First-principles data

r²SCAN+U run on Ba2Mn(AsO4)2 (P21/c) finished: crystallographic density Dx = 4.78 g/cm³, decomposition energy (negative if stable) = 5 meV atom⁻¹
r²SCAN run on CoTiO3 (R32) finished: crystallographic density Dx = 5.04 g/cm³, decomposition energy (negative if stable) = 49 meV atom⁻¹, cohesion energy = 6.01 eV per atom [measured: CoTiO3 (rhombohedral, R-3): density 5 g/cm³ (298 K)]
optB86b-vdW run on NaTl (P63/mmc) finished: crystallographic density Dx = 6.27 g/cm³, decomposition energy (negative if stable) = 62 meV atom⁻¹, density of states at the Fermi energy = 0.27 per eV per atom
r²SCAN+U run on Ca4Mn3O12Sb (P-1) finished: crystallographic density Dx = 4.83 g/cm³, decomposition energy (negative if stable) = 18 meV atom⁻¹, density of states at the Fermi energy = 0.09 per eV per atom
r²SCAN+rVV10 run on In15MoS8Se16 (Cm) finished: crystallographic density Dx = 4.29 g/cm³, decomposition energy (negative if stable) = 154 meV atom⁻¹, cohesion energy = 3.41 eV per atom
r²SCAN run on B2Ba3Rh7 (R-3m) finished: crystallographic density Dx = 9.14 g/cm³, decomposition energy (negative if stable) = -10 meV atom⁻¹, cohesion energy = 5.07 eV per atom, density of states at the Fermi energy = 0.52 per eV per atom
optB86b-vdW run on NbSeTe (R3m) finished: crystallographic density Dx = 6.86 g/cm³, decomposition energy (negative if stable) = 27 meV atom⁻¹, density of states at the Fermi energy = 1.17 per eV per atom
r²SCAN run on NbSnTi2 (Cmcm) finished: crystallographic density Dx = 7.09 g/cm³, decomposition energy (negative if stable) = -51 meV atom⁻¹, cohesion energy = 5.12 eV per atom, density of states at the Fermi energy = 0.87 per eV per atom
r²SCAN run on Ge4Ru4Sr3 (I-43m) finished: crystallographic density Dx = 6.95 g/cm³, decomposition energy (negative if stable) = 28 meV atom⁻¹, cohesion energy = 4.69 eV per atom, density of states at the Fermi energy = 0.37 per eV per atom
r²SCAN+rVV10 run on Cs2MnS2 (Ibam) finished: crystallographic density Dx = 4.01 g/cm³, decomposition energy (negative if stable) = -37 meV atom⁻¹, cohesion energy = 3.60 eV per atom
r²SCAN run on Y12Ni6Bi (Im-3) finished: crystallographic density Dx = 5.79 g/cm³, decomposition energy (negative if stable) = -9 meV atom⁻¹, cohesion energy = 4.58 eV per atom, density of states at the Fermi energy = 0.83 per eV per atom
r²SCAN+rVV10 run on Ca2Pd2Bi (Immm) finished: crystallographic density Dx = 7.21 g/cm³, decomposition energy (negative if stable) = 50 meV atom⁻¹, cohesion energy = 3.96 eV per atom, density of states at the Fermi energy = 0.35 per eV per atom
revTPSS run on N4Sc2Zr3 (P-3m1) finished: crystallographic density Dx = 5.92 g/cm³, density of states at the Fermi energy = 0.35 per eV per atom
r²SCAN+rVV10 run on trigonal LiNbO3 finished: crystallographic density Dx = 4.70 g/cm³, decomposition energy (negative if stable) = -27 meV atom⁻¹, cohesion energy = 6.22 eV per atom [measured: density 4.64 g/cm³ (trigonal, X-ray density)]
r²SCAN run on Al3LaNi2 (P6/mmm) finished: crystallographic density Dx = 5.55 g/cm³, decomposition energy (negative if stable) = 61 meV atom⁻¹, cohesion energy = 4.60 eV per atom, density of states at the Fermi energy = 0.60 per eV per atom
r²SCAN+rVV10 run on AgCoSc2Sn2 (P3m1) finished: crystallographic density Dx = 6.92 g/cm³, decomposition energy (negative if stable) = 41 meV atom⁻¹, cohesion energy = 4.39 eV per atom, density of states at the Fermi energy = 0.52 per eV per atom
r²SCANh run on ordered Ba0.75Sr0.25TiO3 (R3m), spin-restricted finished: crystallographic density Dx = 5.80 g/cm³
r²SCAN+rVV10 run on B2CS (P-4m2) finished: crystallographic density Dx = 3.11 g/cm³, cohesion energy = 6.04 eV per atom
r²SCAN+rVV10 run on Hf3Sn (P42/n) finished: crystallographic density Dx = 12.19 g/cm³, decomposition energy (negative if stable) = 59 meV atom⁻¹, cohesion energy = 6.14 eV per atom, density of states at the Fermi energy = 0.83 per eV per atom
r²SCAN+U+rVV10 run on Cu2ZnO4 (I41/amd) finished: crystallographic density Dx = 5.70 g/cm³, decomposition energy (negative if stable) = 79 meV atom⁻¹
PBEsol run on N3Sc2Ti2 (C2/m) finished: crystallographic density Dx = 4.65 g/cm³, decomposition energy (negative if stable) = 88 meV atom⁻¹, density of states at the Fermi energy = 0.63 per eV per atom
r²SCAN run on Hf2N2S (P-3m1) finished: crystallographic density Dx = 9.74 g/cm³, decomposition energy (negative if stable) = 15 meV atom⁻¹, cohesion energy = 7.07 eV per atom
r²SCAN run on Zr3Sn (I-4) finished: crystallographic density Dx = 6.93 g/cm³, cohesion energy = 5.46 eV per atom, density of states at the Fermi energy = 1.123 per eV per atom
r²SCAN run on Ti3Al (P63/mmc) finished: crystallographic density Dx = 4.28 g/cm³, decomposition energy (negative if stable) = -41 meV atom⁻¹, cohesion energy = 4.70 eV per atom, density of states at the Fermi energy = 0.53 per eV per atom [measured: density 4.2 g/cm³]